First-principles data

Q: What does r²SCAN ΔSCF on r²SCAN+rVV10 geometries give for a C atom (in C8H24N4Ta; bonded to 3 H and N; C-N 1.48 Å; one of 6 alike) of reacted Ta(NMe2)5 (split into C8H24N4Ta (on Al and N) and C2H6N (on Al)) on bare AlN(10-10) (coverage 0.59 per nm²) (remark: not checked against measurements; other products may be lower)?
A: The C 1s CLS relative to the C bound to 3 H and N in gas-phase PDMAT is 0.54 eV, the initial-state part of the C 1s shift (relative to C bonded to 3 H and N in gaseous Ta(NMe2)5) is 1.64 eV and the final-state (screening) part of the C 1s shift (relative to C bonded to 3 H and N in gaseous Ta(NMe2)5) is -1.10 eV.

Task: estimate the r²SCAN ΔSCF on r²SCAN+rVV10 geometries result for a C atom (bonded to 3 H and N; one of 3 alike) of intact adsorbed AlH3(NMe3) on Ru(0001) slab with H adatoms in threefold fcc sites at full monolayer coverage (adsorption density 0.99 nm⁻²) (remark: not checked against measurements; the hole is probably overscreened in this small cell; a charge-transfer final state, so the main line may lie higher).
Answer: core-level C 1s binding-energy shift (relative to C bonded to 3 H and N in gaseous AlH3(NMe3), after adding the adsorbate-free surface's work function) -0.06 eV and final-state (screening) part of the C 1s shift (relative to C bonded to 3 H and N in gaseous AlH3(NMe3), after adding the adsorbate-free surface's work function) -1.29 eV

Q: What does all-electron r²SCAN ΔSCF on r²SCAN+rVV10 geometries give for a C atom (bonded to O and Mo; one of 6 alike) of gaseous hexacarbonylmolybdenum (Mo(CO)6) (in the isolated-molecule limit) (remark: its lab check passed, but lacked some of these elements)?
A: The C 1s core-level shift with respect to C bound to 4 H atoms in gaseous CH₄ is 2.52 eV.

Q: What does PBEsol ΔSCF on r²SCAN+rVV10 geometries give for a C atom (bonded to H, 2 C and Hf; one of 5 alike) of intact adsorbed HfCp(NMe2)3 on Si(100)-(2×1), with one F on each dimer atom (coverage 0.85 per nm²) (remark: not checked against measurements; partly dissociated, with a bond stretched by over 18%; at best metastable, as a reacted form is lower)?
A: The BE(C 1s) − BE(C 1s of C bonded to H, 2 C and Hf in gaseous HfCp(NMe2)3) is 0.61 eV.

Q: What does r²SCAN ΔSCF on r²SCAN+rVV10 geometries give for a C atom (bonded to 3 F and C; C-F 1.33 to 1.36 Å, C-C 1.53 Å) of intact adsorbed hexafluoroacetylacetone (enol) on clean GaAs(110) (adsorption density 0.74 nm⁻²) (remark: not checked against measurements; less sure, as electrons probably drifted into a level that the hole pulls down)?
A: The C 1s core-electron binding energy shift (ΔCEBE) relative to isolated Hhfac (C attached to 3 F and C, bonds to non-H atoms of 1.34, 1.34, 1.34 and 1.52 Å) is -2.34 eV and the final-state (screening) part of the C 1s shift (relative to C bonded to 3 F and C in gaseous Hhfac, 1.34, 1.34, 1.34 and 1.52 Å from its heavy neighbours) is -1.84 eV.

Q: What does RPBE ΔSCF on r²SCAN+rVV10 geometries give for a C atom (bonded to 3 H and C; one of 2 alike) of intact adsorbed AlMe2(OiPr) on bare (010) surface of NiSi (space group Pnma, b < a and b < c) (adsorption density 0.44 nm⁻²) (remark: not checked against measurements; the thin slab distorts; the surface is metastable, as it has a lower form; at best metastable, as a reacted form is lower)?
A: The core-level C 1s binding-energy shift (relative to C bonded to 3 H and C in gaseous AlMe2(OiPr), after adding the adsorbate-free surface's work function) is -0.63 eV.

Task: estimate the HSE06 ΔSCF on r²SCAN+rVV10 geometries result for a C atom (bonded to 3 H and C; one of 2 alike) of intact adsorbed acetylacetone (enol) on wurtzite ZnO(10-10) face after fluorination to 11.9 F atoms per nm² (adsorption density 0.75 nm⁻²) (remark: not checked against measurements; the surface is metastable, as it has a lower form; at best metastable, as a reacted form is lower; a bond of the surface opens).
Answer: C 1s core-level shift relative to C bonded to 3 H and C in gas-phase Hacac, averaged over 2 such atoms 0.55 eV

Q: What does PBEsol ΔSCF on r²SCAN+rVV10 geometries give for a C atom (in C5HF6O2, which has no bond to the surface; bonded to O and 2 C; one of 2 alike) of reacted hexafluoroacetylacetone (enol) (split into C5HF6O2 (with no bond to the surface) and H (on N)) on GaN(0001), with NH2 on three in four of the top Ga atoms and NH3 on the rest (coverage 0.95 per nm²) (remark: not checked against measurements; the slab has an unscreened polarization field; other products may be lower)?
A: The core-level C 1s binding-energy shift (relative to C bonded to O and 2 C in gaseous Hhfac, a mean over 2 such atoms) is -3.28 eV.

Task: estimate the RPBE ΔSCF on r²SCAN+rVV10 geometries result for a C atom (in C2H5; bonded to 3 H and C; one of 2 alike) of the adsorbed product of the step ZnEt* → Zn* + Et* (earlier: ZnEt2 dissociates at its bond to Et) on bare Al(111) (coverage 0.91 per nm²) (remark: not checked against measurements; the product may have lower forms).
Answer: C 1s CLS (reference: C bonded to 3 H and C in gas-phase Et2Zn, work function φ of the adsorbate-free surface added) -1.85 eV

Task: estimate the RPBE ΔSCF on r²SCAN+rVV10 geometries result for a C atom (bonded to 3 H and C; one of 4 alike) of intact adsorbed Zr(NEtMe)4 on uncovered (111) face of iridium (adsorption density 0.63 nm⁻²) (remark: not checked against measurements; a charge-transfer final state, so the main line may lie higher).
Answer: core-level C 1s binding-energy shift (relative to C bonded to 3 H and C in gaseous Zr(NEtMe)4, after adding the adsorbate-free surface's work function) -0.04 eV

Task: estimate the RPBE ΔSCF on r²SCAN+rVV10 geometries result for a C atom (bonded to 3 H and C; C-C 1.49 Å) of intact adsorbed acetylacetone (enol) on uncovered (111) face of platinum (adsorption density 0.94 nm⁻²) (remark: not checked against measurements).
Answer: core-level C 1s binding-energy shift (relative to C bonded to 3 H and C in gaseous Hacac, 1.49 Å from its heavy neighbour, after adding the adsorbate-free surface's work function) -1.05 eV

Q: What does r²SCAN ΔSCF on r²SCAN+rVV10 geometries give for a C atom (bonded to N and 3 C; C-N 1.48 Å, C-C 1.54 to 1.57 Å) of intact adsorbed W(NtBu)2(NMe2)2 on bare β-Si3N4(0001) (coverage 0.67 per nm²) (remark: not checked against measurements; the surface is metastable, as it has a lower form; partly dissociated, with a bond stretched by over 18%)?
A: The core-level C 1s binding-energy shift (relative to C bonded to N and 3 C in gaseous W(NtBu)2(NMe2)2) is 1.49 eV, the initial-state part of the C 1s shift (relative to C bonded to N and 3 C in gaseous W(NtBu)2(NMe2)2) is 2.53 eV and the final-state (screening) part of the C 1s shift (relative to C bonded to N and 3 C in gaseous W(NtBu)2(NMe2)2) is -1.04 eV.

Task: estimate the r²SCAN ΔSCF on r²SCAN+rVV10 geometries result for a C atom (in C9H24N3Ti; bonded to 2 H, N and C; one of 3 alike) of the adsorbed product of the step O-H* + Ti(NEtMe)4 → O-Ti(NEtMe)3* + HNEtMe on hydroxylated anatase TiO2(001), with 4.7 terminal OH per nm² (coverage 0.78 per nm²) (remark: not checked against measurements; the real surface's full reconstruction is left out; the product may have lower forms).
Answer: core-level C 1s binding-energy shift (relative to C bonded to 2 H, N and C in gaseous Ti(NEtMe)4) -0.13 eV, initial-state part of the C 1s shift (relative to C bonded to 2 H, N and C in gaseous Ti(NEtMe)4) 0.79 eV and final-state (screening) part of the C 1s shift (relative to C bonded to 2 H, N and C in gaseous Ti(NEtMe)4) -0.92 eV

Q: What does PBEsol ΔSCF on r²SCAN geometries give for a defect pair of a carbon interstitial and substitutional titanium on the silicon site in 4H-SiC (4H polytype, charge 0, on the Si site with 4 C at 1.88 to 1.89 Å and the C site with 4 Si at 1.89 Å, atom: C with 3 Si at 1.83 Å and 1 Ti at 2.06 Å, 2.1 Å from the defect) (remark: such values missed their lab check)?
A: The C 1s binding energy shift with respect to the corresponding site in the pristine bulk is -0.97 eV and the ΔE_B(C 1s) relative to the perfect-crystal C site average is -1.00 eV.

Q: What does PBEsol ΔSCF on r²SCAN+rVV10 geometries give for a C atom (in C8H21N2Si; bonded to 2 H, N and C; C-N 1.46 Å, C-C 1.52 Å; one of 2 alike) of reacted SiH2(NEt2)2 (split into C8H21N2Si (on W) and H (on W)) on uncovered (110) face of tungsten (adsorption density 0.67 nm⁻²) (remark: not checked against measurements; other products may be lower; the hole is probably overscreened in this small cell; a charge-transfer final state, so the main line may lie higher)?
A: The core-level C 1s binding-energy shift (relative to C bonded to 2 H, N and C in gaseous SiH2(NEt2)2, after adding the adsorbate-free surface's work function) is -0.30 eV.

Q: What does r²SCAN ΔSCF on r²SCAN+rVV10 geometries give for a C atom (bonded to O and 2 C; one of 2 alike) of intact adsorbed acetylacetone (enol) on dehydrated amorphous SiO₂ with strained, exposed Si sites and 1.4 free OH/nm² (adsorption density 0.69 nm⁻²) (remark: not checked against measurements; one small patch, and a learned potential made the glass; the surface is metastable, as it has a lower form; at best metastable, as a reacted form is lower; less sure, as electrons probably drifted into a level that the hole pulls down)?
A: The core-level C 1s binding-energy shift relative to C bonded to O and 2 C in gaseous Hacac, C-O 1.25 Å, C-C 1.43 to 1.50 Å is 0.96 eV and the final-state (screening) part of the C 1s shift (relative to C bonded to O and 2 C in gaseous Hacac, C-O 1.25 Å, C-C 1.43 to 1.50 Å) is -1.02 eV.